compound; space group; system; theory; remark; Hf-177 isotropic HFCC [MHz]; ¹⁷⁷Hf dipolar HFC A_dip (A∥ = A_iso + 2A_dip) [MHz]
ferroelectric orthorhombic HfO₂; -; defect pair of a missing O atom and a Mg atom occupying a Hf lattice site, charge +1, spin 1/2, on the O site with 3 Hf at a mean 2.10 Å, about C1 symmetry, nucleus: Hf with 7 O at 2.04 to 2.24 Å, 2.24 Å from the atom with the most spin; DD-PBE0 on HSE06 geometries; "this charge is never the stable one; the electron may be partly the host's own; the isotropic part lacks core polarization"; -15.4; -0.56
HfSiO₄; I4₁/amd; defect pair of H in an interstitial position and antisite Si on the Hf sublattice, charge +2, spin 1/2, about C1 symmetry, nucleus: Hf with 8 O at 2.05 to 2.56 Å, 2.15 Å from the atom with the most spin; PBEsol on HSE06 geometries; the isotropic part lacks core polarization; -11.1; 0.32